Relaxed structures from a DFT study of a Si dangling bond (backed by three N) near the interface of Si3N4 on GaN(1-100)

They can include metastable forms and reference structures, such as a clean host or a free molecule. Learned potentials proposed many of the starting structures, and made any amorphous part.

A periodic cell (Ga80H17N150Si50, charge -1), relaxed in r2SCAN:
297
Lattice="12.7344 0 0 0 10.3688 0 -0.7444 -0.0573 24.4299" pbc="T T T"
H 7.734 9.945 0.098
Ga 4.704 2.499 0.457
Ga 10.989 2.48 0.543
Ga 7.818 2.613 0.482
N 4.597 4.538 0.474
N 1.347 4.622 0.643
N 1.45 9.681 0.617
Ga 1.505 2.581 0.654
N 10.88 4.489 0.744
N 7.731 4.617 0.734
N 10.892 9.724 0.747
Ga 1.319 7.747 0.881
Ga 4.585 7.792 0.928
Ga 10.872 7.753 0.95
N 4.751 9.741 0.902
Ga 7.749 7.743 1.127
N 7.797 9.686 1.081
Ga 12.581 0.011 1.545
Ga 2.993 5.183 1.544
N 3.123 1.983 1.612
N 6.272 2.03 1.596
N 9.383 1.979 1.562
N 12.591 1.964 1.566
Ga 3.048 0.023 1.653
Ga 6.123 5.16 1.681
Ga 12.503 5.178 1.665
N 2.942 7.132 1.745
Ga 9.4 0.046 1.783
Ga 6.232 0.1 1.842
Ga 9.328 5.156 1.75
N 12.47 7.135 1.834
N 6.099 7.091 1.891
N 9.351 7.091 1.94
Ga 3.041 2.598 3.45
Ga 12.549 2.574 3.438
N 2.991 4.55 3.42
N 12.551 9.744 3.437
Ga 6.199 2.603 3.467
Ga 9.364 2.58 3.459
N 6.141 4.537 3.511
N 12.519 4.524 3.493
N 2.989 9.73 3.482
N 9.332 4.515 3.559
Ga 2.956 7.765 3.562
Ga 12.51 7.783 3.612
N 6.176 9.739 3.625
N 9.383 9.736 3.593
Ga 6.129 7.779 3.662
Ga 9.351 7.776 3.696
Ga 1.395 0.005 4.393
Ga 10.993 0.001 4.444
N 10.965 1.949 4.396
N 1.421 1.958 4.373
N 4.606 1.957 4.416
N 7.78 1.953 4.416
Ga 1.393 5.167 4.392
Ga 4.546 5.179 4.427
Ga 4.557 0.008 4.458
Ga 7.78 0.006 4.491
Ga 7.734 5.175 4.459
Ga 10.941 5.162 4.457
N 1.377 7.121 4.476
N 4.523 7.129 4.51
N 7.731 7.125 4.537
N 10.947 7.114 4.546
Ga 1.393 2.574 6.237
N 1.382 4.524 6.238
N 1.382 9.713 6.231
Ga 4.577 2.585 6.265
Ga 7.757 2.579 6.273
Ga 10.945 2.566 6.262
N 4.551 4.533 6.264
N 7.728 4.525 6.285
N 10.923 4.513 6.288
Ga 1.373 7.754 6.298
Ga 4.538 7.766 6.329
N 4.542 9.721 6.277
N 7.757 9.713 6.297
N 10.964 9.708 6.274
Ga 7.727 7.76 6.352
Ga 10.927 7.75 6.354
Ga 2.951 -0.014 7.186
Ga 6.148 -0.006 7.167
N -0.19 1.925 7.186
N 2.977 1.94 7.181
N 6.162 1.947 7.204
N 9.353 1.928 7.189
Ga -0.209 5.14 7.194
Ga 9.321 5.147 7.216
Ga 2.959 5.161 7.193
Ga 6.139 5.166 7.213
N -0.206 7.094 7.213
N 2.95 7.113 7.22
N 6.127 7.118 7.235
N 9.319 7.099 7.233
Ga -0.184 10.341 7.195
Ga 9.361 10.344 7.178
Ga 9.339 2.548 9.048
Ga 2.97 2.575 9.03
N -0.224 4.479 9.024
N 2.955 4.522 9.026
N 6.131 4.53 9.043
N 9.289 4.492 9.044
Ga -0.238 7.719 9.035
Ga 2.942 7.751 9.043
N -0.183 9.675 9.02
N 2.95 9.705 9.01
N 6.136 9.717 8.966
N 9.338 9.674 8.979
Ga -0.2 2.531 9.052
Ga 6.154 2.588 9.064
Ga 9.283 7.719 9.068
Ga 6.123 7.762 9.068
Ga 4.558 0.019 9.874
N 10.897 7.032 9.9
N 1.348 7.079 9.939
Ga 7.74 10.344 9.86
Ga 10.931 10.283 9.9
N 1.407 1.895 9.985
N 7.752 1.935 9.985
N 10.938 1.866 9.963
N 4.544 1.974 9.991
Ga 1.359 5.12 9.96
Ga 7.707 5.142 10.022
Ga 10.896 5.08 9.952
Ga 4.543 5.162 9.976
N 4.521 7.115 9.963
N 7.686 7.092 10.003
Ga 1.388 10.311 9.998
N 7.724 9.67 11.612
N 4.594 9.763 11.644
Ga 10.836 7.625 11.718
Ga 1.284 7.711 11.749
N 10.941 9.567 11.666
Ga 10.944 2.435 11.833
Ga 1.429 2.501 11.833
N 1.361 4.444 11.775
N 10.86 4.373 11.751
N 4.531 4.574 11.811
Ga 4.467 7.805 11.77
Ga 4.534 2.633 11.86
Ga 7.779 2.563 11.861
N 7.637 4.514 11.865
Ga 7.638 7.744 11.865
N 1.413 9.668 11.85
Ga 6.21 0.016 12.568
N 6.146 1.942 12.647
N -0.314 6.938 12.61
Ga 9.336 10.11 12.583
N -0.126 1.828 12.747
Ga -0.277 4.935 12.71
N 9.284 6.912 12.652
N 2.838 7.07 12.698
Ga -0.251 10.224 12.744
N 9.359 1.685 12.788
Ga 9.282 4.921 12.82
Ga 2.901 5.134 12.756
Ga 3.113 10.299 12.772
Ga 6.048 5.252 12.892
N 5.989 7.341 12.88
N 2.999 1.891 12.96
H 6.136 2.155 13.648
N 3.816 9.127 14.145
N 8.912 9.13 14.122
H 11.946 9.85 14.124
Si 2.647 7.936 14.239
N -0.404 4.014 14.348
Si -0.324 7.396 14.28
Si 9.259 7.48 14.331
N 9.257 3.785 14.386
N 3.062 4.305 14.407
Si 5.428 8.506 14.358
N 6.356 9.914 14.393
Si 9.552 2.104 14.533
Si -0.147 2.359 14.46
Si 2.859 2.618 14.632
N 1.035 8.414 14.617
N 5.879 4.885 14.732
N 10.847 7.491 14.908
N 11.148 1.719 15.135
N 8.379 6.216 15.188
Si 7.881 9.935 15.191
N 1.352 2.119 15.379
N 0.243 6.249 15.391
Si 4.412 4.372 15.469
H 11.175 0.812 15.586
N 8.601 1.092 15.663
Si 6.718 6.078 15.731
N 2.835 7.074 15.687
N 5.553 7.455 15.693
N 4.233 2.596 15.761
Si -0.441 4.81 15.846
Si 9.1 4.618 15.86
H 10.871 7.265 15.896
Si 1.23 7.385 16.095
N 10.7 4.89 16.524
H 6.922 8.352 16.548
N 7.77 8.915 16.534
Si 4.175 7.028 16.678
N 2.152 0.076 16.826
N 8.324 3.415 16.938
H 7.34 3.633 16.983
H 1.549 4.806 17.046
N 4.264 5.292 16.994
Si 1.585 1.735 17.127
N 0.599 4.477 17.196
Si 8.617 1.745 17.332
N 6.918 5.675 17.316
Si 4.425 2.179 17.428
N 0.696 7.967 17.567
Si 0.952 9.688 17.787
N 11.963 9.92 17.923
N 4.722 0.54 18.02
Si 5.623 4.997 18.05
N 3.743 8.088 18.013
Si 3.353 9.824 18.037
N 2.846 2.5 18.094
Si 8.345 9.277 18.065
H 9.778 9.517 18.071
N 5.68 3.149 18.178
Si 10.76 5.35 18.152
N 0.207 1.984 18.259
N 10.062 2.011 18.323
N 7.632 0.521 18.367
N 10.742 7.057 18.373
Si 11.982 8.2 18.503
Si 11.483 1.019 18.723
Si 0.336 3.697 18.693
N 9.271 5.072 19.05
N 8.053 7.839 19.013
Si 6.081 0.22 19.107
N 11.532 4.199 19.201
N 1.99 9.883 19.16
Si 3.085 7.035 19.324
Si 9.93 3.462 19.405
Si 9.325 6.778 19.415
N 5.532 5.942 19.595
N 5.78 8.998 19.642
Si 6.514 7.468 19.736
Si 2.797 2.97 19.786
Si 5.792 2.784 19.882
N 1.548 4.181 19.858
H 7.533 4.344 19.938
N -0.182 8.394 20.099
H 4.943 9.022 20.226
N 11.077 0.49 20.406
N 4.346 3.503 20.357
Si 1.449 9.041 20.51
N 5.889 1.206 20.557
N 7.014 3.762 20.598
N 2.838 8.056 20.785
H -0.598 3.371 20.926
N 2.235 1.878 20.972
N 9.509 2.833 20.984
Si 4.998 4.966 21.01
N 9.822 6.952 21.027
H 10.602 6.303 21.184
Si 11.862 9.528 21.198
Si 1.876 5.108 21.33
H 2.917 1.236 21.355
N 6.848 7.334 21.373
Si 10.709 1.748 21.597
N -0.543 2.585 21.567
H 7.335 6.47 21.569
N 3.503 5.47 21.698
N 0.678 9.856 21.821
Si 8.068 3.237 21.906
Si 1.079 2.41 22.12
Si 5.883 1.069 22.349
N 1.232 6.469 22.29
H 11.633 3.962 22.439
Si 2.679 7.54 22.445
Si 9.74 7.881 22.432
N 1.387 4.027 22.577
N 10.97 9.076 22.557
N 5.65 4.912 22.674
Si 6.936 8.369 22.711
N 11.521 4.905 22.843
N 8.521 9.111 22.809
N 5.754 9.672 22.818
N 7.153 2.122 22.945
N 8.481 4.641 22.868
N 2.708 9.263 23.131
N 10.233 1.357 23.242
N 4.419 1.343 23.331
Si 0.428 5.252 23.347
Si 4.127 5.381 23.345
Si 1.245 10.163 23.379
N 1.11 1.482 23.546
Si 9.882 10.067 23.452
Si 10.009 5.19 23.568
Si 7.033 5.376 23.578
Si 4.181 10.01 23.593
N 3.775 7 23.662
N 9.912 6.848 23.752
N 6.933 7.064 23.842
H 0.109 6.889 24.038

A periodic cell (Ga80H17N150Si50, charge +1), relaxed in r2SCAN:
297
Lattice="12.7344 0 0 0 10.3688 0 -0.7444 -0.0573 24.4299" pbc="T T T"
H 7.744 9.919 0.02
Ga 4.701 2.43 0.466
Ga 10.968 2.455 0.54
Ga 7.806 2.589 0.472
N 4.573 4.476 0.514
N 1.452 9.627 0.587
Ga 1.489 2.538 0.652
N 10.854 4.467 0.74
N 1.321 4.583 0.663
N 7.713 4.598 0.714
N 10.875 9.701 0.71
Ga 1.304 7.709 0.907
Ga 10.858 7.734 0.949
N 4.759 9.693 0.863
Ga 7.735 7.719 1.027
Ga 4.576 7.755 0.955
N 7.79 9.658 1.004
N 9.362 1.954 1.545
Ga 12.57 10.345 1.528
N 3.112 1.935 1.597
N 12.572 1.93 1.553
N 6.269 1.994 1.585
Ga 2.964 5.139 1.575
Ga 3.048 10.346 1.64
Ga 6.119 5.126 1.697
Ga 12.476 5.148 1.684
Ga 9.381 0.019 1.755
Ga 6.237 0.06 1.814
Ga 9.306 5.136 1.751
N 2.929 7.091 1.751
N 12.448 7.109 1.84
N 6.117 7.06 1.861
N 9.315 7.074 1.898
Ga 12.537 2.546 3.438
Ga 3.032 2.562 3.449
N 2.979 4.515 3.435
N 12.542 9.72 3.42
Ga 6.191 2.572 3.467
Ga 9.351 2.557 3.454
N 6.135 4.508 3.515
N 12.505 4.497 3.502
N 2.986 9.7 3.469
N 9.318 4.495 3.552
Ga 2.946 7.737 3.573
Ga 6.136 7.751 3.643
Ga 12.495 7.761 3.62
N 6.176 9.713 3.598
N 9.369 9.714 3.563
Ga 9.329 7.753 3.668
N 1.411 1.933 4.368
N 4.599 1.93 4.411
N 7.771 1.931 4.413
N 10.951 1.927 4.39
Ga 1.38 5.141 4.405
Ga 4.54 5.154 4.434
Ga 1.387 10.35 4.385
Ga 4.558 10.35 4.447
Ga 10.978 10.348 4.429
Ga 10.925 5.142 4.462
Ga 7.726 5.153 4.466
N 1.364 7.098 4.481
N 4.527 7.106 4.499
N 7.724 7.103 4.533
N 10.922 7.096 4.535
Ga 7.773 10.353 4.481
Ga 1.387 2.558 6.237
N 1.375 9.699 6.227
Ga 4.572 2.568 6.264
Ga 7.75 2.564 6.273
Ga 10.936 2.551 6.259
N 1.379 4.509 6.251
N 4.549 4.518 6.271
N 7.721 4.51 6.291
N 10.912 4.5 6.293
Ga 1.364 7.74 6.304
Ga 7.722 7.747 6.348
Ga 10.911 7.737 6.347
Ga 4.538 7.751 6.324
N 4.542 9.706 6.271
N 7.752 9.7 6.29
N 10.953 9.695 6.264
Ga 6.146 -0.017 7.167
N -0.198 1.914 7.186
N 2.973 1.93 7.184
N 6.156 1.936 7.209
N 9.346 1.918 7.193
Ga -0.216 5.131 7.194
Ga 9.311 5.137 7.223
Ga 2.961 5.151 7.203
Ga 6.134 5.156 7.221
N 2.948 7.103 7.221
N 6.124 7.109 7.243
N 9.309 7.09 7.243
N 12.512 7.086 7.217
Ga -0.194 10.33 7.189
Ga 2.947 10.345 7.179
Ga 9.354 10.334 7.175
Ga -0.204 2.529 9.046
Ga 9.334 2.546 9.048
Ga 2.971 2.577 9.03
N -0.224 4.479 9.03
N 2.97 4.525 9.049
Ga -0.253 7.719 9.038
Ga 2.94 7.751 9.042
N -0.194 9.675 9.024
N 2.948 9.706 9.01
N 6.139 9.718 8.976
N 9.332 9.674 8.984
Ga 6.153 2.586 9.065
N 6.132 4.528 9.059
N 9.28 4.493 9.06
Ga 9.274 7.72 9.073
Ga 6.121 7.764 9.071
Ga 4.554 0.026 9.87
Ga 10.895 5.087 9.942
N 10.88 7.039 9.93
N 1.34 7.085 9.939
Ga 7.743 10.345 9.872
Ga 10.922 10.283 9.907
N 1.405 1.902 9.987
N 7.75 1.938 9.998
N 10.934 1.868 9.968
N 4.543 1.984 10.005
Ga 1.363 5.126 9.956
Ga 7.697 5.148 10.037
Ga 4.562 5.168 10.007
N 4.522 7.119 9.976
N 7.681 7.098 10.032
Ga 1.383 10.318 9.989
N 7.733 9.677 11.64
N 4.593 9.771 11.645
N 10.871 4.391 11.748
Ga 10.809 7.638 11.746
Ga 1.272 7.731 11.736
N 10.925 9.579 11.689
Ga 10.947 2.449 11.823
Ga 1.431 2.518 11.825
N 1.38 4.462 11.781
Ga 4.466 7.814 11.77
Ga 7.776 2.587 11.858
Ga 4.546 2.664 11.862
N 7.635 4.54 11.903
N 4.583 4.611 11.876
Ga 7.627 7.753 11.884
N 1.408 9.687 11.853
Ga 6.204 0.042 12.547
N -0.327 6.956 12.618
Ga 9.335 10.137 12.617
N -0.124 1.848 12.747
N 6.15 1.963 12.651
Ga -0.264 4.957 12.695
N 2.829 7.099 12.695
Ga -0.254 10.242 12.748
N 9.355 1.723 12.8
Ga 9.308 4.95 12.785
Ga 2.916 5.166 12.75
N 9.248 6.936 12.755
Ga 3.112 10.328 12.759
N 5.975 7.361 12.931
N 3.007 1.922 12.968
Ga 6.094 5.289 13.022
H 6.139 2.145 13.657
H 11.939 9.9 14.138
Si 2.634 7.98 14.213
N 3.807 9.165 14.153
N 8.934 9.198 14.208
N -0.376 4.043 14.339
Si -0.331 7.42 14.279
Si 5.419 8.546 14.347
Si -0.147 2.385 14.447
N 9.259 3.867 14.375
N 3.132 4.347 14.408
Si 9.254 7.541 14.424
N 6.337 9.961 14.38
Si 9.548 2.178 14.521
Si 2.878 2.659 14.622
N 1.022 8.451 14.604
N 5.987 4.98 14.983
N 10.853 7.521 14.95
N 11.136 1.774 15.139
Si 7.842 10.023 15.193
N 1.365 2.171 15.378
N 0.245 6.284 15.402
Si 4.442 4.41 15.506
N 8.399 6.315 15.466
H 11.149 0.847 15.551
N 8.543 1.21 15.66
N 2.826 7.126 15.669
N 5.534 7.546 15.738
N 4.253 2.636 15.774
Si 9.146 4.677 15.85
Si -0.407 4.827 15.833
H 10.91 7.313 15.94
Si 6.742 6.292 15.985
Si 1.227 7.438 16.076
H 7.297 3.508 16.448
N 10.736 4.867 16.521
N 7.657 9.014 16.549
H 6.688 8.721 16.648
Si 4.14 7.081 16.657
N 2.146 0.132 16.837
N 8.216 3.554 16.891
N 4.199 5.349 16.998
Si 1.569 1.796 17.116
H 1.563 4.868 17.06
N 0.624 4.508 17.199
Si 8.597 1.873 17.316
Si 4.41 2.236 17.431
N 0.749 8.02 17.555
H 9.831 9.729 17.699
N 6.609 6.217 17.835
Si 0.975 9.729 17.812
N 11.995 9.962 17.937
N 4.735 0.562 17.982
N 3.804 8.141 17.989
Si 8.438 9.421 17.983
Si 3.341 9.887 17.994
N 2.842 2.524 18.109
Si 10.803 5.375 18.123
N 5.617 3.274 18.205
Si 5.359 5.083 18.207
N 0.204 2.037 18.269
N 10.042 2.109 18.304
N 10.828 7.078 18.305
N 7.629 0.586 18.378
Si 12.042 8.222 18.471
Si 11.475 1.065 18.715
Si 0.35 3.752 18.705
N 9.291 5.151 19.005
N 8.314 8.051 19.019
Si 6.06 0.211 19.054
N 11.552 4.259 19.228
N 2.06 9.866 19.181
Si 6.775 7.312 19.35
Si 9.947 3.536 19.424
Si 9.484 6.869 19.415
Si 4.12 7.643 19.596
N 5.683 8.817 19.631
N 4.969 6.058 19.704
Si 2.768 2.987 19.804
N 1.607 4.297 19.835
Si 5.786 2.783 19.888
H 7.535 4.309 19.862
N -0.141 8.369 20.07
N 11.062 0.476 20.376
N 4.33 3.43 20.418
N 5.896 1.159 20.506
Si 1.498 8.934 20.471
N 6.975 3.823 20.57
H 5.827 8.983 20.638
N 2.908 7.893 20.767
N 2.141 1.906 20.946
N 9.474 2.849 20.953
H 12.083 3.395 20.96
N 9.989 6.935 21.013
Si 4.858 4.907 21.112
N 6.964 7.188 21.11
H 2.742 1.145 21.229
H 10.724 6.242 21.189
Si 11.905 9.527 21.169
Si 1.796 5.075 21.407
H 7.389 6.316 21.405
N -0.603 2.568 21.544
Si 10.655 1.733 21.572
N 3.404 5.346 21.83
N 0.745 9.81 21.767
Si 8.043 3.247 21.886
Si 1.001 2.381 22.131
Si 5.891 1.021 22.318
N 1.195 6.471 22.302
Si 9.834 7.855 22.411
H 11.597 3.936 22.469
Si 2.687 7.465 22.485
Si 7.008 8.263 22.537
N 1.267 3.995 22.597
N 11.032 9.084 22.551
N 5.605 4.864 22.695
N 8.562 9.055 22.686
N 5.776 9.576 22.659
N 8.462 4.631 22.849
N 11.48 4.888 22.837
N 7.133 2.11 22.895
N 2.723 9.197 23.088
N 10.179 1.343 23.208
N 4.456 1.255 23.319
Si 0.364 5.252 23.394
Si 4.092 5.313 23.429
Si 9.884 10.044 23.414
Si 1.253 10.107 23.354
N 1.071 1.426 23.529
Si 4.206 9.923 23.547
Si 9.982 5.175 23.576
Si 7.013 5.337 23.555
N 9.926 6.837 23.743
N 3.783 6.949 23.694
N 6.933 7.031 23.717
H 0.051 6.799 24.087

A periodic cell (Ga80H17N150Si50, charge +1), relaxed in r2SCAN:
297
Lattice="12.7344 0 0 0 10.3688 0 -0.7444 -0.0573 24.4299" pbc="T T T"
H 7.726 9.914 -0.002
Ga 4.685 2.417 0.46
Ga 10.944 2.44 0.534
Ga 7.788 2.585 0.463
N 4.556 4.463 0.54
N 1.43 9.606 0.599
Ga 1.466 2.526 0.66
N 1.294 4.57 0.685
N 7.696 4.598 0.712
N 10.846 9.689 0.694
N 10.83 4.455 0.753
N 4.737 9.683 0.845
Ga 1.275 7.688 0.918
Ga 4.558 7.744 0.948
Ga 10.836 7.725 0.944
Ga 7.716 7.71 0.983
N 7.771 9.649 0.981
N 9.341 1.945 1.543
Ga 12.543 10.332 1.524
N 3.095 1.925 1.596
N 12.547 1.916 1.553
N 6.253 1.983 1.578
Ga 2.946 5.128 1.586
Ga 3.031 10.336 1.641
Ga 9.357 0.009 1.745
Ga 6.106 5.119 1.702
Ga 12.447 5.138 1.699
Ga 6.22 0.048 1.799
Ga 9.283 5.131 1.754
N 2.912 7.082 1.751
N 6.105 7.056 1.845
N 12.418 7.098 1.85
N 9.285 7.07 1.886
Ga 12.522 2.537 3.439
Ga 3.021 2.554 3.449
N 2.967 4.508 3.442
N 12.527 9.713 3.419
Ga 6.18 2.564 3.462
Ga 9.339 2.551 3.451
N 6.126 4.502 3.518
N 12.491 4.487 3.514
N 2.976 9.693 3.469
N 9.305 4.489 3.555
Ga 2.935 7.73 3.574
Ga 6.128 7.745 3.631
Ga 12.478 7.756 3.626
N 6.165 9.707 3.586
N 9.355 9.708 3.556
Ga 9.311 7.747 3.658
N 1.399 1.926 4.367
N 4.589 1.925 4.409
N 7.76 1.926 4.411
N 10.936 1.921 4.391
Ga 1.369 5.135 4.409
Ga 4.531 5.149 4.436
Ga 1.375 10.343 4.383
Ga 4.55 10.344 4.444
Ga 10.963 10.342 4.426
Ga 7.715 5.148 4.47
Ga 10.91 5.137 4.467
N 1.351 7.093 4.482
N 4.52 7.102 4.495
N 7.711 7.098 4.532
N 10.903 7.092 4.535
Ga 7.761 10.348 4.475
Ga 1.383 2.554 6.236
N 1.372 9.696 6.226
Ga 10.932 2.548 6.26
Ga 4.569 2.565 6.263
Ga 7.746 2.561 6.272
N 1.377 4.506 6.255
N 4.547 4.515 6.273
N 7.719 4.507 6.295
N 10.909 4.497 6.298
Ga 1.36 7.737 6.306
Ga 4.536 7.748 6.321
Ga 7.717 7.744 6.347
Ga 10.904 7.734 6.348
N 4.54 9.703 6.269
N 7.748 9.697 6.286
N 10.949 9.692 6.263
N -0.2 1.912 7.185
N 2.97 1.928 7.183
N 6.153 1.935 7.208
N 9.342 1.917 7.193
Ga -0.218 5.13 7.196
Ga 2.961 5.149 7.205
Ga 9.309 5.136 7.226
Ga 6.132 5.155 7.223
N 2.946 7.102 7.223
N 6.121 7.108 7.245
N 9.303 7.089 7.247
N 12.507 7.085 7.219
Ga -0.197 10.327 7.188
Ga 2.946 10.342 7.177
Ga 6.144 10.35 7.166
Ga 9.35 10.332 7.174
Ga -0.197 2.53 9.045
Ga 9.339 2.547 9.048
Ga 2.977 2.578 9.03
N -0.216 4.48 9.031
Ga -0.248 7.72 9.041
Ga 2.946 7.752 9.044
N -0.188 9.676 9.024
N 2.954 9.706 9.01
N 6.144 9.719 8.977
N 9.337 9.675 8.984
Ga 6.158 2.587 9.064
N 2.978 4.526 9.051
N 6.138 4.53 9.061
N 9.286 4.494 9.064
Ga 9.279 7.722 9.077
Ga 6.125 7.765 9.074
Ga 4.56 0.028 9.87
Ga 7.749 -0.022 9.872
Ga 10.905 5.09 9.944
N 10.885 7.042 9.936
N 1.346 7.087 9.943
Ga 10.928 10.285 9.905
N 1.412 1.903 9.987
N 7.755 1.94 9.997
N 10.942 1.87 9.966
N 4.549 1.986 10.007
Ga 1.372 5.128 9.957
Ga 4.569 5.171 10.012
Ga 7.703 5.151 10.039
N 4.527 7.122 9.982
N 7.686 7.102 10.039
Ga 1.39 10.319 9.989
N 7.747 9.682 11.642
N 4.606 9.775 11.645
N 10.892 4.397 11.75
Ga 1.287 7.732 11.742
N 10.937 9.583 11.688
Ga 1.449 2.522 11.826
Ga 10.966 2.455 11.819
N 1.398 4.467 11.782
Ga 10.823 7.642 11.755
Ga 4.479 7.818 11.778
Ga 7.79 2.594 11.855
Ga 4.56 2.67 11.865
N 7.65 4.547 11.905
N 4.6 4.618 11.883
Ga 7.641 7.759 11.892
N 1.423 9.688 11.854
Ga 6.216 0.048 12.545
N 6.165 1.969 12.649
N -0.311 6.963 12.632
Ga 9.35 10.146 12.617
N -0.104 1.847 12.746
Ga -0.244 4.962 12.699
N 2.843 7.103 12.708
Ga -0.24 10.243 12.743
N 9.374 1.734 12.788
Ga 9.326 4.96 12.78
Ga 2.933 5.168 12.758
N 9.261 6.944 12.768
Ga 3.127 10.333 12.76
N 5.989 7.37 12.943
N 3.026 1.926 12.972
Ga 6.115 5.3 13.032
H 6.156 2.148 13.656
H 11.957 9.888 14.133
Si 2.655 7.99 14.225
N 3.827 9.175 14.155
N 8.956 9.209 14.213
N -0.319 4.041 14.34
Si -0.311 7.427 14.295
Si -0.116 2.379 14.449
N 9.287 3.886 14.369
N 3.156 4.347 14.414
Si 9.272 7.552 14.439
Si 5.439 8.559 14.358
N 6.357 9.974 14.379
Si 9.573 2.195 14.504
Si 2.904 2.657 14.632
N 1.044 8.457 14.624
N 6.014 5.003 14.996
N 10.872 7.522 14.966
N 11.158 1.78 15.127
Si 7.864 10.048 15.186
N 1.395 2.143 15.389
N 0.271 6.29 15.416
H 11.161 0.853 15.536
Si 4.472 4.411 15.508
N 8.419 6.332 15.5
N 8.568 1.238 15.631
N 2.86 7.146 15.689
N 4.277 2.642 15.785
Si 9.172 4.689 15.849
Si -0.371 4.822 15.834
N 5.558 7.577 15.766
Si 6.76 6.317 16.022
H 10.927 7.289 15.95
Si 1.257 7.441 16.09
H 7.326 3.515 16.431
N 10.77 4.854 16.509
N 7.679 9.049 16.554
Si 4.176 7.077 16.673
H 6.702 8.8 16.685
N 2.219 0.109 16.893
N 8.24 3.573 16.883
N 4.245 5.351 16.988
Si 1.607 1.767 17.128
H 1.589 4.853 17.072
N 0.647 4.501 17.21
Si 8.644 1.896 17.292
Si 4.426 2.238 17.445
N 0.809 8.002 17.589
H 9.903 9.784 17.567
Si 1.034 9.713 17.848
N 6.59 6.279 17.919
Si 8.532 9.481 17.945
N 12.049 9.949 17.939
N 4.786 0.582 17.999
N 2.856 2.516 18.124
Si 10.854 5.349 18.113
N 3.803 8.067 18.072
Si 3.41 9.874 18.087
N 5.624 3.288 18.224
Si 5.37 5.081 18.233
N 7.727 0.669 18.313
N 0.239 2.015 18.275
N 10.097 2.123 18.276
N 10.899 7.044 18.294
Si 12.08 8.211 18.465
Si 11.501 1.056 18.704
Si 0.374 3.73 18.712
Si 6.19 0.265 19.018
N 9.328 5.143 18.975
N 8.473 8.098 18.978
N 11.579 4.24 19.235
N 2.098 9.844 19.24
Si 6.892 7.517 19.285
Si 9.964 3.528 19.409
Si 9.549 6.848 19.395
N 5.97 8.983 19.461
Si 3.803 7.263 19.568
N 4.723 5.839 19.71
Si 2.763 2.925 19.834
Si 5.808 2.768 19.892
N 1.617 4.26 19.859
H 7.507 4.361 19.892
N -0.152 8.36 20.077
N 11.038 0.451 20.355
H 5.714 9.04 20.449
N 6.01 1.169 20.496
N 4.325 3.275 20.479
Si 1.463 8.929 20.506
N 6.95 3.853 20.586
N 2.806 7.79 20.8
N 9.445 2.836 20.926
N 2.101 1.859 20.975
H 12.052 3.38 20.965
N 9.976 6.888 21.015
N 6.877 7.208 21.009
Si 4.789 4.771 21.15
H 10.668 6.162 21.228
Si 11.865 9.508 21.166
H 2.764 1.189 21.342
H 7.135 6.271 21.287
Si 1.757 5.009 21.449
Si 10.613 1.709 21.549
N -0.644 2.536 21.525
N 0.696 9.787 21.793
Si 8.026 3.239 21.88
N 3.357 5.192 21.898
Si 0.945 2.34 22.139
Si 5.89 1.013 22.295
N 1.165 6.417 22.348
Si 9.795 7.826 22.398
H 11.551 3.911 22.473
Si 2.611 7.453 22.54
Si 6.954 8.254 22.471
N 10.988 9.059 22.54
N 1.187 3.945 22.625
N 8.52 9.029 22.645
N 5.74 9.572 22.637
N 5.582 4.837 22.709
N 11.44 4.86 22.848
N 7.119 2.103 22.899
N 8.444 4.61 22.855
N 2.691 9.185 23.077
N 10.14 1.322 23.19
N 4.435 1.248 23.296
Si 0.318 5.214 23.422
Si 9.84 10.023 23.394
Si 1.213 10.089 23.373
N 1.025 1.4 23.545
Si 4.071 5.284 23.453
Si 6.995 5.325 23.544
Si 4.188 9.917 23.527
Si 9.948 5.159 23.588
N 9.892 6.822 23.742
N 3.752 6.925 23.687
N 6.896 7.022 23.664
H 0.005 6.786 24.1
